crystal & symmetry & system & theory & remark & highest-frequency Γ mode without LO–TO splitting [cm-1] \\
\hline
ScPt2Ga & P4/mmm & - & DFT-PBEsol & without LO-TO splitting & 302 \\
β-oxalic acid (C$_{2}$H$_{2}$O$_{4}$) & - & P = 4 GPa & HSE06+D3(BJ) & without LO-TO splitting & 2901 \\
L12 Pd$_{3}$Sn & - & - & DFT-PBEsol & without LO-TO splitting & 207 \\
NiAs-type PtSn & P6$_{3}$/mmc & (0001) in-plane biaxial strain of +1.5% & DFT-PBEsol & without LO-TO splitting & 194 \\
SnGe4Si & Imm2 & at 3 GPa & GFN1-xTB (tight binding) & without LO-TO splitting & 359 \\
BAl$_{6}$P$_{6}$As & R3m & - & DFT-PBEsol & without LO-TO splitting & 704 \\
Cu$_{2}$CdGeSe$_{3}$Te & Cm & - & MACE-MPA-0 (machine-learned potential) & without LO-TO splitting & 225 \\
Be$_{2}$Zn$_{2}$STe$_{3}$ & Pm & - & PET-OMat-S (machine-learned potential) & without LO-TO splitting & 507 \\
In$_{2}$Al$_{2}$AsSb$_{3}$ & Pmm2 & - & PET-OMAD-S (machine-learned potential) & without LO-TO splitting & 322 \\
Rh$_{2}$PtAl & P4/mmm & - & hybrid DFT (HSE06) & without LO-TO splitting & 256 \\
WMo$_{2}$Mn & F$\bar{4}$3m & - & DFT-PBEsol & without LO-TO splitting & 248 \\
Hf2PtS5Se & P3m1 & -1% uniaxial strain along [1-100] & rVV10 & without LO-TO splitting & 321 \\
MnNi$_{5}$ & Cmmm & +2.25% [100]/[010] shear strain & DFT-PBEsol & without LO-TO splitting & 292 \\
BaSrCa2P2O & I4mm & +0.5% uniaxial strain along [001] & MACE-MPA-0 (machine-learned potential) & without LO-TO splitting & 380 \\
fluorite-type NiSi$_{2}$ & - & - & vdW-DF2 & without LO-TO splitting & 262 \\
LiSrCuF$_{6}$ & P312 & under uniaxial strain of +0.75% in the [1$\bar{1}$00] direction & DFT (r2SCAN) & without LO-TO splitting & 518 \\
CaAl$_{2}$B$_{2}$O$_{7}$ & R32 & P = 2 GPa & DFT (r2SCAN) & without LO-TO splitting & 1302 \\
AgC$_{2}$N$_{3}$ & Pnma & - & DFT (r2SCAN) & without LO-TO splitting & 2353 \\
Bi$_{2}$Cl$_{2}$I$_{3}$Br & P1 & - & r²SCAN+D3(BJ) & without LO-TO splitting & 205 \\
Ca4Po3Te & Pm-3m & - & r²SCAN+D3(BJ)-ATM & without LO-TO splitting & 165 \\
Ba$_{4}$PCl$_{5}$ & Immm & - & DFT-PBEsol & without LO-TO splitting & 220 \\
RaMgPH & P3m1 & (0001) in-plane biaxial strain of -0.5% & DFT-PBEsol & without LO-TO splitting & 950 \\
PbZnBr$_{2}$I$_{2}$ & C2/m & - & MACE-MPA-0+D3(BJ) (machine-learned potential) & without LO-TO splitting & 141 \\
Ti$_{3}$W$_{2}$V & P4/mmm & - & DFT (r2SCAN) & not the ground state; doubtful; without LO-TO splitting & 253 \\